Computed values

1. Sn impurity at the bcc-Mo Σ11(113)[1-10] STGB, substituting on the most open Mo site, one solute atom per 0.99 nm²: r2SCAN (remark: this method missed its lab check) impurity segregation energy with respect to the substitutional position in bulk Mo (negative = attractive) -1.29 eV